Calculated properties

YMnNi₄ (F4̄3m), Ca replacing Y, 1 in 4
functional: DFT-PBEsol
near-Fermi-level density of states (DOS, window half-width ≈ 0.4 eV): 0.854 states/eV per atom
degree of spin polarisation around E_F: -34.33 %
net spin magnetisation per cell: 22.32 μB
highest spin magnetic moment among all atomic sites: 3.950 μB